Calculated properties

| Formula | System | Theory | Remark | Result |
|---|---|---|---|---|
| α-cristobalite SiO2(101) with a single-silanol density of 4.9 nm⁻² | reaction Zn-O-H* + Ti(OMe)4 → Zn-O-Ti(OMe)3* + MeOH (next cycle's ligand exchange; following O-H* + ZnMe2 → O-ZnMe* + CH4 and then O-ZnMe* + H2O → O-Zn(OH)* + CH4; the grafted Zn is bonded to one O and one OH of the surface), 1.63 nm² cell | r2SCAN+rVV10 | this method missed its lab check on barriers | reaction barrier with respect to the adsorbed initial state 0.81 eV; saddle-point energy relative to the reactant asymptote -1.02 eV; reverse activation energy relative to the adsorbed products 0.47 eV; overall energy barrier including desorption (largest rise from any state to a subsequent one) 1.24 eV |
| otherwise H-covered Si(110) | reaction GeCl4(g) → GeCl3* + Cl* (dissociative adsorption) at two top atoms that face each other across a trough (bare Si and bare Si), 1.25 nm² cell | rev-vdW-DF2//r2SCAN+rVV10 | r2SCAN+rVV10 missed its lab check on barriers | energy barrier measured from the adsorbed state -0.09 eV; ΔETS with reactants at infinite separation as reference -0.47 eV; activation energy of the reverse reaction 2.52 eV; energetic span of the reaction path (largest rise from any state to a later one) 0.00 eV |
| (111) surface of germanium with one F atop every top-layer Ge atom | etch step F(g) → F (on the site's own Ge), with none of the surface's bonds parted (the first reaction of F• near the Ge-Ge back bond of (*Ge)2GeF2; once the site has reacted with 1 F2), 1.25 nm² cell | r2SCAN+rVV10 | this method missed its lab check on barriers; an adsorbed atom starts beneath the surface; another bond may react more easily; no saddle was found; semilocal DFT tends to lower or remove radicals' barriers | activation energy from the initial state 0.00 eV |
| β-Si3N4(0001) substrate with reactive-site densities of 6.0 NH2/nm² and 6.0 NH/nm² | reaction N-H* + HfBr4 → N-HfBr3* + HBr (first ligand exchange), 1.50 nm² cell | ωB97M-V//r2SCAN+rVV10 | r2SCAN+rVV10 missed its lab check on barriers; a lower path may exist | energy barrier measured from the adsorbed state 0.85 eV |